Computed values

Calculations on delta-caesium lead triiodide with r2SCAN+rVV10 yield a principal EFG component V_zz at the Cs site of 2.71 ×10²¹ V/m², an EFG asymmetry (Cs) of 0.99, an absolute value of eQV_zz/h at the cesium nucleus of 0.225 MHz, a highest NQR transition frequency for Cs of 0.043 MHz, a principal EFG component V_zz at the Pb site of -8.97 ×10²¹ V/m² and an EFG asymmetry (Pb) of 0.53.
Calculations on BiTeSe4 in P2/m with r2SCAN+rVV10 yield a Fermi-level DOS including spin-orbit effects of 0.50 per eV per atom.
Calculations on the La-Ni-Au-Sn compound La₂NiAu₃Sn₄ in P4̄m2, no. 115 with r2SCAN meta-GGA yield an Au–Sn nearest-neighbor distance of 2.66 angstrom, a Ni–Sn nearest-neighbor distance of 2.66 angstrom and a La–Ni nearest-neighbor distance of 3.45 angstrom.
With r2SCAN+U, we obtain for MnPtSbO₆ in Pc, no. 7 an elastic stiffness constant C46 of -16.5 GPa.